Computed values

TaMoN2 (P-3m1), (10-10) surface, 10.0 Å film by optB88-vdW -> electron work function 4.47 eV
W3MoSi8 (Cmmm), (010) face, 7.8 Å film by DFT (PBEsol) -> electron work function 4.53 eV
Hf2SeSTe2, sheet by DFT (PBEsol) (remark: doubtful) -> electron work function 4.83 eV
CsCl-type LiAg (Pm-3m), (110) face, 8.9 Å film by DFT (LDA) -> electron work function 3.60 eV
NbMoS3Se, Cl substituting for S (site 1 of 3) in a sheet, 5.56% Cl by DFT (PBE) (remark: doubtful) -> electron work function 5.83 eV
PdNiGe2 (Pmn21), (100) surface, 7.0 Å film by DFT (PBE) -> electron work function 4.52 eV
B2 CoAl, (110) face, 6.0 Å film by DFT (r2SCAN) -> electron work function 4.87 eV
silver subfluoride (Ag2F) (P-3m1), (10-10) surface, 12.7 Å film by r2SCAN+D3(BJ) -> electron work function 5.07 eV